{"compound": "Bi₄P₄Te₃S", "space_group": "Pm", "method": "BEEF-vdW", "remark": "doubtful: it includes the strain energy of another functional's geometry", "energy relative to the composition-weighted average of BiPTe and BiPS in their Pnma forms [meV atom⁻¹]": 11.60}